Relaxed structures from a DFT study of these cases:
- Mo(CO)6 adsorbed on a full inhibitor layer of 1-octanethiol (bound by OctSH → C8H17S* + ½ H2; 5.6 per nm²) on bare TiN(100)
- the reaction Mo(CO)6 → Mo(CO)5* + CO* at a full inhibitor layer of 1-octanethiol (bound by OctSH → C8H17S* + ½ H2; 5.6 per nm²) on bare TiN(100)
- the reaction [C8H17S]* + Mo(CO)6 → [C8H17S]Mo(CO)5* + CO at a full inhibitor layer of 1-octanethiol (bound by OctSH → C8H17S* + ½ H2; 5.6 per nm²) on bare TiN(100)
- Mo(CO)6 adsorbed on a full inhibitor layer of 1-octanethiol (bound by OctSH → C8H17S* + ½ H2; 5.6 per nm²), less one molecule per cell, on bare TiN(100)
- the reaction [C8H17S]* + Mo(CO)6 → [C8H17S]Mo(CO)5* + CO at a full inhibitor layer of 1-octanethiol (bound by OctSH → C8H17S* + ½ H2; 5.6 per nm²), less one molecule per cell, on bare TiN(100)

They can include metastable forms and reference structures, such as a clean host or a free molecule. Learned potentials proposed many of the starting structures, and made any amorphous part.

A slab (C78H153MoN80O6S9Ti80), relaxed in r2SCAN+rVV10 with the first 80 atoms held:
407
Lattice="13.3585 0 0 0 13.3585 0 0 0 35" pbc="T T F"
N 0 0 6
N 6.679 0 6
Ti 4.676 0.668 6
Ti 11.355 0.668 6
N 2.672 1.336 6
N 9.351 1.336 6
Ti 0.668 2.004 6
Ti 7.347 2.004 6
N 5.343 2.672 6
N 12.023 2.672 6
Ti 3.34 3.34 6
Ti 10.019 3.34 6
N 1.336 4.008 6
N 8.015 4.008 6
Ti 6.011 4.676 6
Ti 12.691 4.676 6
N 4.008 5.343 6
N 10.687 5.343 6
Ti 2.004 6.011 6
Ti 8.683 6.011 6
N 0 6.679 6
N 6.679 6.679 6
Ti 4.676 7.347 6
Ti 11.355 7.347 6
N 2.672 8.015 6
N 9.351 8.015 6
Ti 0.668 8.683 6
Ti 7.347 8.683 6
N 5.343 9.351 6
N 12.023 9.351 6
Ti 3.34 10.019 6
Ti 10.019 10.019 6
N 1.336 10.687 6
N 8.015 10.687 6
Ti 6.011 11.355 6
Ti 12.691 11.355 6
N 4.008 12.023 6
N 10.687 12.023 6
Ti 2.004 12.691 6
Ti 8.683 12.691 6
Ti 0 0 8.112
Ti 6.679 0 8.112
N 4.676 0.668 8.112
N 11.355 0.668 8.112
Ti 2.672 1.336 8.112
Ti 9.351 1.336 8.112
N 0.668 2.004 8.112
N 7.347 2.004 8.112
Ti 5.343 2.672 8.112
Ti 12.023 2.672 8.112
N 3.34 3.34 8.112
N 10.019 3.34 8.112
Ti 1.336 4.008 8.112
Ti 8.015 4.008 8.112
N 6.011 4.676 8.112
N 12.691 4.676 8.112
Ti 4.008 5.343 8.112
Ti 10.687 5.343 8.112
N 2.004 6.011 8.112
N 8.683 6.011 8.112
Ti 0 6.679 8.112
Ti 6.679 6.679 8.112
N 4.676 7.347 8.112
N 11.355 7.347 8.112
Ti 2.672 8.015 8.112
Ti 9.351 8.015 8.112
N 0.668 8.683 8.112
N 7.347 8.683 8.112
Ti 5.343 9.351 8.112
Ti 12.023 9.351 8.112
N 3.34 10.019 8.112
N 10.019 10.019 8.112
Ti 1.336 10.687 8.112
Ti 8.015 10.687 8.112
N 6.011 11.355 8.112
N 12.691 11.355 8.112
Ti 4.008 12.023 8.112
Ti 10.687 12.023 8.112
N 2.004 12.691 8.112
N 8.683 12.691 8.112
N 6.676 0.002 10.24
Ti 4.652 0.655 10.23
Ti 11.359 0.68 10.235
Ti 0.661 1.992 10.241
Ti 7.37 2.014 10.237
N 5.344 2.668 10.235
Ti 10.005 3.331 10.23
Ti 3.33 3.354 10.209
Ti 6.001 4.689 10.212
Ti 12.702 4.679 10.227
Ti 1.987 6.011 10.232
Ti 8.696 6.005 10.236
Ti 11.343 7.34 10.234
Ti 4.682 7.362 10.224
Ti 0.682 8.692 10.226
Ti 7.337 8.671 10.234
Ti 3.328 10.026 10.243
Ti 10.033 10.021 10.225
Ti 6.016 11.339 10.213
Ti 12.678 11.352 10.238
Ti 2.02 12.698 10.23
Ti 8.688 12.675 10.218
N 2.668 1.345 10.272
N 9.352 1.326 10.267
N 12.018 2.679 10.274
N 1.333 4 10.266
N 8.008 4.012 10.263
N 10.69 5.333 10.269
N 3.997 5.359 10.259
N 6.684 6.672 10.266
N 13.352 6.689 10.27
N 2.676 8.012 10.269
N 9.345 8.018 10.269
N 12.029 9.342 10.267
N 5.336 9.356 10.27
N 1.331 10.7 10.273
N 8.021 10.671 10.26
N 4.014 12.016 10.273
N 10.686 12.031 10.269
N 0.003 13.351 10.272
Ti 6.677 0.002 12.228
Ti 5.348 2.672 12.221
N 3.394 3.38 12.235
N 5.938 4.654 12.233
N 6.07 11.37 12.247
N 11.41 0.694 12.285
N 0.607 1.972 12.302
N 9.948 3.3 12.288
N 12.752 4.705 12.257
N 1.941 5.981 12.295
N 8.737 6.039 12.296
N 11.291 7.311 12.292
N 4.731 7.376 12.255
N 7.281 8.643 12.282
N 0.73 8.716 12.256
N 3.283 9.993 12.312
N 10.081 10.048 12.26
N 12.624 11.321 12.289
N 8.622 12.642 12.263
N 2.075 12.727 12.271
N 4.68 0.672 12.4
Ti 9.341 1.32 12.381
Ti 2.677 1.361 12.38
N 7.34 2 12.429
Ti 12.015 2.694 12.374
Ti 1.356 3.981 12.377
Ti 8.01 4.01 12.371
Ti 10.698 5.326 12.376
Ti 3.983 5.384 12.359
Ti 6.69 6.638 12.361
Ti 13.353 6.702 12.371
Ti 2.69 7.999 12.381
Ti 9.343 8.034 12.371
Ti 12.039 9.334 12.374
Ti 5.332 9.387 12.377
Ti 1.332 10.717 12.377
Ti 8.035 10.65 12.363
Ti 4.03 12.014 12.397
Ti 10.669 12.057 12.366
Ti 0.013 13.341 12.382
S 10.108 0.198 14.532
S 2.267 2.813 14.508
S 11.587 4.177 14.518
S 7.452 5.247 14.52
S 3.58 6.824 14.524
S 12.924 8.166 14.513
S 8.876 9.471 14.502
S 0.847 12.171 14.523
H 5.509 3.822 14.562
S 4.909 10.903 14.561
H 6.902 8.163 14.938
H 8.102 12.288 15.016
H 0.317 1.539 15.145
H 12.23 10.904 15.119
H 9.656 2.903 15.16
H 1.61 5.581 15.174
H 10.992 6.88 15.172
H 2.903 9.736 15.235
C 6.134 4.3 15.333
C 7.574 8.773 15.554
C 8.744 12.968 15.59
C 1.004 2.213 15.669
C 10.325 3.589 15.687
C 2.321 6.229 15.698
C 11.663 7.577 15.686
C 12.901 11.587 15.654
H 7.514 2.727 15.839
H 5.476 5.002 15.846
C 3.644 10.351 15.758
H 8.139 0.474 15.883
H 6.979 9.601 15.941
H 12.311 12.461 15.941
H 5.503 1.472 15.979
H 0.425 3.084 15.986
H 9.728 4.453 15.992
H 1.768 7.106 16.041
H 11.066 8.444 15.979
H 3.131 11.25 16.111
H 8.802 7.157 16.236
C 6.675 3.26 16.299
H 2.193 0.634 16.505
H 11.523 2.03 16.54
H 3.453 4.59 16.483
H 4.722 8.665 16.534
H 9.91 11.407 16.466
H 12.849 6.022 16.567
H 0.671 10 16.554
C 5.608 2.259 16.739
C 8.167 7.934 16.67
H 4.629 2.749 16.784
C 9.31 12.256 16.81
C 1.651 1.52 16.856
C 10.957 2.902 16.885
C 2.974 5.498 16.862
H 6.383 6.76 16.869
C 12.308 6.916 16.894
C 4.263 9.582 16.918
C 0.151 10.909 16.872
H 7.087 3.773 17.174
H 7.543 11.107 17.242
H 2.397 2.192 17.296
H 3.768 6.129 17.28
H 13.054 7.599 17.321
H 8.814 8.56 17.297
H 0.912 11.57 17.303
H 9.996 12.932 17.335
H 9.214 1.772 17.435
H 11.677 3.582 17.358
H 5.069 10.183 17.359
H 13.254 0.447 17.509
C 7.093 7.282 17.524
H 11.733 9.879 17.538
H 1.235 4.439 17.576
H 10.564 5.838 17.552
H 2.444 8.622 17.574
C 8.245 11.758 17.777
H 5.334 12.96 17.76
C 0.644 1.129 17.931
C 9.922 2.459 17.912
C 12.481 10.571 17.946
C 1.998 5.123 17.97
H 8.233 5.529 18.01
C 11.296 6.538 17.97
H 6.513 8.052 18.044
C 3.247 9.234 18.005
H 6.979 1.359 18.141
C 5.92 1.641 18.096
H 7.65 12.6 18.149
H 4.011 0.657 18.199
H 9.329 3.324 18.237
H 11.929 11.478 18.224
H 0.092 2.02 18.253
H 1.458 6.017 18.304
H 10.725 7.428 18.266
C 5.059 0.432 18.425
H 2.767 10.153 18.362
C 7.659 6.302 18.538
H 9.5 10.204 18.565
H 5.833 5.183 18.737
H 11.16 0.936 18.79
H 3.275 3.61 18.83
H 4.309 7.556 18.838
H 1.82 12.924 18.811
H 5.787 2.409 18.869
H 12.529 5.041 18.902
H 0.297 9.048 18.915
C 8.848 10.996 18.951
C 1.309 0.48 19.135
C 10.543 1.78 19.125
C 2.696 4.483 19.164
C 11.942 5.918 19.202
H 8.377 6.817 19.189
C 3.865 8.495 19.188
C 13.115 9.962 19.19
H 7.097 9.798 19.262
C 6.581 5.656 19.39
H 2.099 1.144 19.513
H 4.995 11.25 19.509
H 9.502 11.664 19.527
H 8.815 0.605 19.63
H 11.234 2.477 19.619
H 3.433 5.192 19.564
H 12.663 6.627 19.632
H 4.697 9.087 19.591
H 0.52 10.65 19.578
H 7.531 3.778 19.836
H 10.215 4.803 19.831
H 3.467 12.051 19.781
H 1.014 3.347 19.887
H 6.044 6.44 19.937
H 2.075 7.552 19.929
H 11.358 8.949 19.91
C 7.803 10.38 19.869
H 12.934 12.826 19.916
C 5.173 13.347 19.878
C 9.518 1.282 20.133
C 4.503 12.005 20.13
H 6.233 13.287 20.166
C 0.355 0.152 20.273
C 1.745 4.068 20.278
C 10.938 5.503 20.269
C 2.88 8.194 20.312
C 12.118 9.642 20.295
H 7.212 11.175 20.338
C 7.1 4.627 20.381
H 4.733 0.756 20.53
H 8.916 2.127 20.491
H 9.004 8.703 20.463
H 13.189 1.065 20.583
H 1.162 4.941 20.595
H 10.354 6.379 20.583
H 2.393 9.124 20.632
H 11.573 10.555 20.573
H 5.161 3.781 20.701
C 8.388 9.475 20.944
H 7.918 5.057 20.971
H 10.729 13.069 20.969
H 6.588 8.327 21.139
H 3.029 2.587 21.171
H 12.196 4.008 21.17
H 4.067 6.624 21.186
H 1.535 11.953 21.182
C 10.136 0.564 21.324
C 5.999 4.139 21.309
H 13.306 8.128 21.259
C 2.455 3.47 21.484
C 11.582 4.86 21.49
C 3.529 7.521 21.516
C 12.761 9.039 21.537
C 1.059 12.898 21.476
H 9.073 10.047 21.583
C 4.526 11.57 21.586
H 6.741 2.147 21.719
H 4.066 10.588 21.718
H 1.879 0.201 21.786
H 10.849 1.233 21.825
C 7.326 8.797 21.8
H 8.371 12.801 21.819
H 3.195 4.188 21.857
H 5.615 4.995 21.876
H 4.29 8.188 21.94
H 0.161 9.731 21.927
H 12.278 5.572 21.955
H 5.551 11.512 21.962
H 9.88 3.678 22.051
H 1.789 6.453 22.188
H 8.411 6.968 22.182
H 11.012 8.013 22.243
H 3.983 12.28 22.216
C 9.103 0.081 22.332
H 0.765 2.384 22.25
C 6.433 3.041 22.264
H 12.672 11.997 22.349
H 6.776 9.557 22.37
C 10.572 4.384 22.527
C 1.522 3.084 22.623
C 2.539 7.135 22.608
C 11.762 8.708 22.637
H 8.539 0.942 22.705
C 7.899 7.752 22.746
C 0.141 12.645 22.664
H 5.62 2.751 22.933
H 7.277 3.363 22.882
H 9.961 5.233 22.855
H 1.992 8.026 22.93
H 11.213 9.618 22.911
H 13.038 0.232 22.973
H 0.973 3.972 22.958
H 10.246 11.79 23.157
H 7.119 7.275 23.345
H 11.828 2.864 23.432
H 8.626 8.194 23.431
H 2.825 1.578 23.487
H 3.749 5.577 23.516
C 9.716 12.682 23.501
H 12.945 7.189 23.638
H 1.309 11.054 23.558
C 11.225 3.725 23.734
O 6.152 0.247 23.765
C 2.261 2.463 23.802
C 3.208 6.481 23.809
C 0.87 12.014 23.841
C 12.413 8.113 23.878
H 10.436 13.305 24.038
H 2.976 3.17 24.23
O 3.604 9.796 24.245
H 8.956 12.359 24.216
H 1.684 12.66 24.182
H 11.89 4.423 24.25
H 3.931 7.158 24.27
H 13.141 8.806 24.309
H 10.482 3.377 24.455
H 1.577 2.156 24.596
H 2.48 6.198 24.573
H 11.673 7.883 24.648
C 5.869 12.895 24.612
H 0.203 11.842 24.689
C 4.238 10.47 24.914
O 7.936 9.844 25.528
C 7.018 10.483 25.754
Mo 5.371 11.643 26.159
C 3.733 12.823 26.55
O 2.827 0.126 26.758
C 6.502 12.789 27.436
C 4.866 10.41 27.723
O 7.131 0.065 28.146
O 4.589 9.724 28.592
